First-principles data

cubic GaSb (F-43m), pure shear stress on the (110) plane in the [1-10] direction; r2SCAN meta-GGA; shear force per unit deformed area at 1.4% shear strain: 0.34 GPa; shear force per unit deformed area at 3.5% shear strain: 0.86 GPa; shear force per unit deformed area at 7% shear strain: 1.69 GPa; shear force per unit deformed area at 10.5% shear strain: 2.46 GPa; shear force per unit deformed area at 14% shear strain: 3.16 GPa; shear force per unit deformed area at 17.5% shear strain: 3.74 GPa
cubic ZrN (Fm-3m), pure shear stress on the (110) plane in the [1-10] direction; DFT (PBEsol) (remark: past the first instability in r2SCAN); shear force per unit deformed area at 14% shear strain: 26.6 GPa; shear force per unit deformed area at 17.5% shear strain: 27.9 GPa; shear force per unit deformed area at 21% shear strain: 27.7 GPa; shear force per unit deformed area at 24.5% shear strain: 26.5 GPa
cubic Ru (Fm-3m), [11-2] shear on (111) at fixed hydrostatic p = 8 GPa, other σ_ij relaxed, σ and ε taken with respect to the unsheared state at p; DFT (PBEsol) (remark: past the first instability in r2SCAN); shear force per unit deformed area at 10.5% shear strain: 17.1 GPa; shear force per unit deformed area at 14% shear strain: 21.7 GPa; shear force per unit deformed area at 17.5% shear strain: 24.8 GPa; shear force per unit deformed area at 21% shear strain: 26.1 GPa; shear force per unit deformed area at 24.5% shear strain: 25.2 GPa
HfN (Fm-3m), in shear on (111) along [11-2], other stresses relaxed; RPBE; shear force per unit deformed area at 21% shear strain: 29.3 GPa; shear force per unit deformed area at 24.5% shear strain: 32.1 GPa
NbAl3 (I4/mmm), D022 structure, in shear on (001) along [010], other stresses relaxed; DFT (PBEsol) (remark: past the first instability in r2SCAN); shear force per unit deformed area at 24.5% shear strain: 18.7 GPa; shear force per unit deformed area at 28% shear strain: 19.4 GPa; shear force per unit deformed area at 31.5% shear strain: 19.5 GPa; shear force per unit deformed area at 35% shear strain: 19.1 GPa
cubic AlAs (F-43m), pure shear stress on the (001) plane in the [100] direction; RPBE; shear force per unit deformed area at 21% shear strain: 9.96 GPa; shear force per unit deformed area at 24.5% shear strain: 11.1 GPa; shear force per unit deformed area at 28% shear strain: 11.9 GPa; shear force per unit deformed area at 31.5% shear strain: 12.0 GPa; shear force per unit deformed area at 33.2% shear strain: 11.8 GPa; shear force per unit deformed area at 35% shear strain: 11.3 GPa
cubic RuSi (Pm-3m), pure shear stress on the (001) plane in the [100] direction; DFT (PBEsol) (remark: past the first instability in r2SCAN); shear force per unit deformed area at 14% shear strain: 14.5 GPa; shear force per unit deformed area at 17.5% shear strain: 18.2 GPa; shear force per unit deformed area at 21% shear strain: 21.3 GPa; shear force per unit deformed area at 24.5% shear strain: 23.8 GPa; shear force per unit deformed area at 28% shear strain: 25.5 GPa; shear force per unit deformed area at 31.5% shear strain: 26.0 GPa
cubic NiAl (Pm-3m), [001] shear on (110) at fixed hydrostatic p = 4 GPa, other σ_ij relaxed, σ and ε taken with respect to the unsheared state at p; DFT (PBEsol) (remark: past the first instability in r2SCAN); shear force per unit deformed area at 21% shear strain: 18.2 GPa; shear force per unit deformed area at 24.5% shear strain: 18.5 GPa; shear force per unit deformed area at 28% shear strain: 18.2 GPa; shear force per unit deformed area at 31.5% shear strain: 17.4 GPa
tetragonal TiO2 (P42/mnm), rutile-type structure, shear on (110) along [001], other stresses relaxed; RPBE (remark: past the first instability in r2SCAN); shear force per unit deformed area at 22.9% shear strain: 19.2 GPa; shear force per unit deformed area at 24.5% shear strain: 19.0 GPa; shear force per unit deformed area at 25.4% shear strain: 18.6 GPa; shear force per unit deformed area at 26.2% shear strain: 18.2 GPa; shear force per unit deformed area at 28% shear strain: 17.0 GPa
orthorhombic HfO2 (Pca21), polar orthorhombic, shortest axis b and longest a, shear system (001)[100], other five stress components relaxed; RPBE; shear force per unit deformed area at 1.4% shear strain: 0.91 GPa; shear force per unit deformed area at 2.4% shear strain: 1.51 GPa; shear force per unit deformed area at 3% shear strain: 1.75 GPa; shear force per unit deformed area at 3.5% shear strain: 1.91 GPa; shear force per unit deformed area at 3.9% shear strain: 1.91 GPa
hexagonal Co (P63/mmc), pure shear stress on the (10-10) plane in the [-12-10] direction; RPBE; shear force per unit deformed area at 1.4% shear strain: 1.19 GPa; shear force per unit deformed area at 3.5% shear strain: 2.89 GPa; shear force per unit deformed area at 7% shear strain: 5.22 GPa; shear force per unit deformed area at 8.8% shear strain: 5.99 GPa; shear force per unit deformed area at 10.5% shear strain: 6.39 GPa; shear force per unit deformed area at 12.2% shear strain: 6.27 GPa
hexagonal WC (P-6m2), WC structure, sheared on the (11-22) plane in the [11-2-3] direction, all other stresses zero; DFT (PBEsol); shear force per unit deformed area at 21% shear strain: 51.8 GPa; shear force per unit deformed area at 24.5% shear strain: 55.9 GPa; shear force per unit deformed area at 28% shear strain: 58.0 GPa; shear force per unit deformed area at 31.5% shear strain: 57.5 GPa; shear force per unit deformed area at 35% shear strain: 49.4 GPa
NiSi2 (Fm-3m), fluorite-type structure, in shear on (001) along [110], other stresses relaxed; DFT (PBEsol) (remark: past the first instability in r2SCAN); shear force per unit deformed area at 31.5% shear strain: 17.4 GPa; shear force per unit deformed area at 33.2% shear strain: 16.9 GPa; shear force per unit deformed area at 35% shear strain: 14.6 GPa
PdSi (Pnma), MnP-type structure, axes b < a < c, in shear on (001) along [010], other stresses relaxed; RPBE; shear force per unit deformed area at 1.4% shear strain: 1.04 GPa; shear force per unit deformed area at 3.5% shear strain: 2.55 GPa; shear force per unit deformed area at 7% shear strain: 4.73 GPa; shear force per unit deformed area at 10.5% shear strain: 5.86 GPa; shear force per unit deformed area at 14% shear strain: 6.21 GPa
cubic PtAl2 (Fm-3m), cubic fluorite, shear plane (001), shear direction [100], all other σ_ij = 0; DFT (PBEsol) (remark: past the first instability in r2SCAN); shear force per unit deformed area at 8.8% shear strain: 3.02 GPa
rhombohedral Sb2Te3 (R-3m), tetradymite structure, shear on the (0001) plane in the [2-1-10] direction, all other stress components relaxed; optB88-vdW; shear force per unit deformed area at 1.4% shear strain: 0.25 GPa; shear force per unit deformed area at 3.5% shear strain: 0.54 GPa; shear force per unit deformed area at 4.4% shear strain: 0.60 GPa; shear force per unit deformed area at 5.2% shear strain: 0.63 GPa; shear force per unit deformed area at 6.1% shear strain: 0.62 GPa; shear force per unit deformed area at 7% shear strain: 0.59 GPa
Si (Fd-3m), ordered alloy with magnesium at a site fraction x = 1/16 on the silicon sublattice, charge-neutral Si15Mg cell with F-43m symmetry, sheared on the (111) plane in the [11-2] direction, remaining stresses relaxed to zero; DFT (PBEsol) (remark: the structure may change to another form before the highest stress); shear force per unit deformed area at 22.8% shear strain: 3.46 GPa
orthorhombic TiSi2 (Cmcm), C49, axes ordered a < c < b, (010)[100] shear, other stress components relaxed; DFT (PBEsol); shear force per unit deformed area at 1.4% shear strain: 1.70 GPa; shear force per unit deformed area at 3.5% shear strain: 4.22 GPa; shear force per unit deformed area at 7% shear strain: 8.21 GPa; shear force per unit deformed area at 10.5% shear strain: 11.7 GPa; shear force per unit deformed area at 14% shear strain: 14.5 GPa; shear force per unit deformed area at 17.5% shear strain: 16.0 GPa
cubic InAs (F-43m), pure shear stress on the (111) plane in the [-1-12] direction; r2SCAN meta-GGA; shear force per unit deformed area at 1.4% shear strain: 0.32 GPa; shear force per unit deformed area at 3.5% shear strain: 0.83 GPa; shear force per unit deformed area at 7% shear strain: 1.74 GPa; shear force per unit deformed area at 10.5% shear strain: 2.72 GPa; shear force per unit deformed area at 14% shear strain: 3.72 GPa; shear force per unit deformed area at 17.5% shear strain: 4.70 GPa
TaAl3 (I4/mmm), D022 structure, under a constant hydrostatic pressure of 8 GPa, in shear on (001) along [010], other stresses relaxed, stress and strain counted from the hydrostatic state; RPBE; shear force per unit deformed area at 1.4% shear strain: 1.68 GPa; shear force per unit deformed area at 3.5% shear strain: 4.17 GPa; shear force per unit deformed area at 7% shear strain: 8.11 GPa; shear force per unit deformed area at 10.5% shear strain: 11.7 GPa; shear force per unit deformed area at 14% shear strain: 14.6 GPa; shear force per unit deformed area at 17.5% shear strain: 16.8 GPa
cubic VN (Fm-3m), pure shear stress on the (111) plane in the [11-2] direction; r2SCAN meta-GGA (remark: in r2SCAN the structure is unstable, or nearly so, even before it's strained); shear force per unit deformed area at 1.4% shear strain: 2.75 GPa; shear force per unit deformed area at 3.5% shear strain: 6.74 GPa; shear force per unit deformed area at 7% shear strain: 12.7 GPa; shear force per unit deformed area at 10.5% shear strain: 16.0 GPa; shear force per unit deformed area at 14% shear strain: 18.4 GPa; shear force per unit deformed area at 17.5% shear strain: 22.6 GPa
hexagonal TaN (P-62m), ε structure, shear loading along [2-1-10] on (01-10), remaining stress components relaxed to zero; RPBE; shear force per unit deformed area at 1.4% shear strain: 2.17 GPa; shear force per unit deformed area at 3.5% shear strain: 5.41 GPa; shear force per unit deformed area at 7% shear strain: 10.7 GPa; shear force per unit deformed area at 10.5% shear strain: 15.7 GPa; shear force per unit deformed area at 14% shear strain: 20.4 GPa; shear force per unit deformed area at 17.5% shear strain: 24.8 GPa
tetragonal Ru2Al3 (I4/mmm), Os2Al3 structure, sheared on the (110) plane in the [1-10] direction, all other stresses zero; DFT (PBEsol); shear force per unit deformed area at 1.4% shear strain: 1.45 GPa; shear force per unit deformed area at 3.5% shear strain: 3.63 GPa; shear force per unit deformed area at 7% shear strain: 7.21 GPa; shear force per unit deformed area at 10.5% shear strain: 10.5 GPa; shear force per unit deformed area at 14% shear strain: 13.1 GPa; shear force per unit deformed area at 15.8% shear strain: 14.1 GPa
GaN (P63mc), ordered alloy with scandium at a site fraction x = 1/4 on the gallium sublattice, wurtzite-derived Ga3ScN4 cell in P3m1, no net charge, (0001) planes fully occupied by scandium, shear loading along [-12-10] on (10-10), relaxed so that only the applied shear stress remains; RPBE (remark: a metastable form, as the cell has a lower one with no load); shear force per unit deformed area at 1.4% shear strain: 1.19 GPa; shear force per unit deformed area at 3.5% shear strain: 2.96 GPa; shear force per unit deformed area at 7% shear strain: 5.73 GPa; shear force per unit deformed area at 10.5% shear strain: 8.18 GPa; shear force per unit deformed area at 14% shear strain: 10.2 GPa; shear force per unit deformed area at 17.5% shear strain: 11.6 GPa
cubic Mo3Si (Pm-3n), Cr3Si structure, sheared on the (011) plane in the [100] direction, all other stresses zero; DFT (PBEsol); shear force per unit deformed area at 21% shear strain: 21.0 GPa; shear force per unit deformed area at 24.5% shear strain: 22.7 GPa
CoAl (Pm-3m), in shear on (112) along [-1-11], other stresses relaxed; DFT (PBEsol); shear force per unit deformed area at 21% shear strain: 10.7 GPa; shear force per unit deformed area at 24.5% shear strain: 11.2 GPa; shear force per unit deformed area at 28% shear strain: 11.8 GPa; shear force per unit deformed area at 31.5% shear strain: 12.4 GPa; shear force per unit deformed area at 35% shear strain: 12.5 GPa; shear force per unit deformed area at 38.5% shear strain: 12.5 GPa
hexagonal Pd2Si (P-62m), Fe2P structure, sheared on the (11-20) plane in the [0001] direction, all other stresses zero; r2SCAN meta-GGA; shear force per unit deformed area at 1.4% shear strain: 1.45 GPa; shear force per unit deformed area at 3.5% shear strain: 3.58 GPa; shear force per unit deformed area at 7% shear strain: 6.95 GPa; shear force per unit deformed area at 8.8% shear strain: 8.36 GPa; shear force per unit deformed area at 10.5% shear strain: 9.50 GPa; shear force per unit deformed area at 12.2% shear strain: 10.6 GPa
tetragonal Pt2Si (I4/mmm), pure shear stress on the (011) plane in the [11-1] direction; DFT (PBEsol); shear force per unit deformed area at 1.4% shear strain: 0.96 GPa; shear force per unit deformed area at 2.4% shear strain: 1.71 GPa; shear force per unit deformed area at 3% shear strain: 2.10 GPa; shear force per unit deformed area at 3.5% shear strain: 2.48 GPa; shear force per unit deformed area at 4.4% shear strain: 3.05 GPa; shear force per unit deformed area at 5.2% shear strain: 3.35 GPa
cubic AlP (F-43m), pure shear stress on the (111) plane in the [-1-12] direction; RPBE; shear force per unit deformed area at 1.4% shear strain: 0.55 GPa; shear force per unit deformed area at 3.5% shear strain: 1.42 GPa; shear force per unit deformed area at 7% shear strain: 2.97 GPa; shear force per unit deformed area at 10.5% shear strain: 4.62 GPa; shear force per unit deformed area at 14% shear strain: 6.34 GPa; shear force per unit deformed area at 17.5% shear strain: 8.08 GPa
hexagonal Os (P63/mmc), pure shear stress on the (0001) plane in the [2-1-10] direction; DFT (PBEsol) (remark: past the first instability in r2SCAN); shear force per unit deformed area at 10.5% shear strain: 24.4 GPa; shear force per unit deformed area at 12.2% shear strain: 26.3 GPa; shear force per unit deformed area at 14% shear strain: 27.4 GPa; shear force per unit deformed area at 15.4% shear strain: 27.6 GPa; shear force per unit deformed area at 17.5% shear strain: 27.1 GPa; shear force per unit deformed area at 21% shear strain: 22.6 GPa
cubic CeO2 (Fm-3m), cubic fluorite, shear plane (001), shear direction [100], all other σ_ij = 0; RPBE (remark: past the first instability in r2SCAN); shear force per unit deformed area at 28% shear strain: 9.76 GPa; shear force per unit deformed area at 31.5% shear strain: 10.4 GPa; shear force per unit deformed area at 35% shear strain: 10.8 GPa; shear force per unit deformed area at 38.5% shear strain: 11.0 GPa; shear force per unit deformed area at 42% shear strain: 10.9 GPa; shear force per unit deformed area at 45.5% shear strain: 10.7 GPa
tetragonal SiO2 (P41212), low cristobalite, (010)[100] shear, all other stress components relaxed; RPBE; shear force per unit deformed area at 1.4% shear strain: 0.39 GPa; shear force per unit deformed area at 3.5% shear strain: 0.97 GPa; shear force per unit deformed area at 7% shear strain: 1.93 GPa; shear force per unit deformed area at 10.5% shear strain: 2.87 GPa; shear force per unit deformed area at 14% shear strain: 3.79 GPa; shear force per unit deformed area at 17.5% shear strain: 4.69 GPa